Task: estimate the HSE06 result for LuPdIn [P6̄2m] (r2SCAN structure).
Answer: (ρ₀λ)_a, constant mean free path 23.8 ×10⁻¹⁶ Ω m², (ρ₀λ)_c, constant mean free path 9.29 ×10⁻¹⁶ Ω m² and resistivity-mean free path product ρλ in the constant-λ approximation (from the orientationally averaged conductivity) 15.7 ×10⁻¹⁶ Ω m²

Q: What does HSE06 give for ScRhSi₂ [Pnma] (r2SCAN structure, axes b < a < c)?
A: The (ρ₀λ)_a, constant mean free path is 44.0 ×10⁻¹⁶ Ω m², the product of bulk resistivity and electron mean free path for current along b, with constant mean free path is 22.8 ×10⁻¹⁶ Ω m², the (ρ₀λ)_c, constant mean free path is 136 ×10⁻¹⁶ Ω m² and the resistivity-mean free path product ρλ in the constant-λ approximation (from the orientationally averaged conductivity) is 40.6 ×10⁻¹⁶ Ω m².

Task: estimate the PBEsol result for LiCaPb [P6̄m2] (r2SCAN structure).
Answer: (ρ₀λ)_a, constant mean free path 33.6 ×10⁻¹⁶ Ω m², (ρ₀λ)_c, constant mean free path 38.7 ×10⁻¹⁶ Ω m² and resistivity-mean free path product ρλ in the constant-λ approximation (from the orientationally averaged conductivity) 35.1 ×10⁻¹⁶ Ω m²

Task: estimate the PBEsol result for ScGe2 [Cmcm] (r2SCAN structure, axes c < a < b).
Answer: (ρ₀λ)_a, constant mean free path 12.7 ×10⁻¹⁶ Ω m², product of bulk resistivity and electron mean free path for current along b, with constant mean free path 19.3 ×10⁻¹⁶ Ω m², (ρ₀λ)_c, constant mean free path 9.47 ×10⁻¹⁶ Ω m² and resistivity-mean free path product ρλ in the constant-λ approximation (from the orientationally averaged conductivity) 12.7 ×10⁻¹⁶ Ω m²

Q: What does r2SCAN give for CaNi₂Si₂ [I4/mmm] (r2SCAN structure)?
A: The (ρ₀λ)_a, constant mean free path is 8.73 ×10⁻¹⁶ Ω m², the (ρ₀λ)_c, constant mean free path is 11.3 ×10⁻¹⁶ Ω m² and the resistivity-mean free path product ρλ in the constant-λ approximation (from the orientationally averaged conductivity) is 9.45 ×10⁻¹⁶ Ω m².

Q: What does r2SCAN give for BaIrIn₄ [Pmma] (r2SCAN structure, axes b < c < a)?
A: The (ρ₀λ)_a, constant mean free path is 30.7 ×10⁻¹⁶ Ω m², the product of bulk resistivity and electron mean free path for current along b, with constant mean free path is 20.8 ×10⁻¹⁶ Ω m², the (ρ₀λ)_c, constant mean free path is 39.9 ×10⁻¹⁶ Ω m² and the resistivity-mean free path product ρλ in the constant-λ approximation (from the orientationally averaged conductivity) is 28.4 ×10⁻¹⁶ Ω m².

Q: What does LAK give for Lu₅Si₃ [P6₃/mcm] (r2SCAN structure)?
A: The (ρ₀λ)_a, constant mean free path is 38.9 ×10⁻¹⁶ Ω m², the (ρ₀λ)_c, constant mean free path is 30.7 ×10⁻¹⁶ Ω m² and the resistivity-mean free path product ρλ in the constant-λ approximation (from the orientationally averaged conductivity) is 35.7 ×10⁻¹⁶ Ω m².

Task: estimate the r2SCAN result for HfGa2-type TiAl₂ (r2SCAN structure).
Answer: (ρ₀λ)_a, constant mean free path 17.2 ×10⁻¹⁶ Ω m², (ρ₀λ)_c, constant mean free path 35.6 ×10⁻¹⁶ Ω m² and resistivity-mean free path product ρλ in the constant-λ approximation (from the orientationally averaged conductivity) 20.8 ×10⁻¹⁶ Ω m²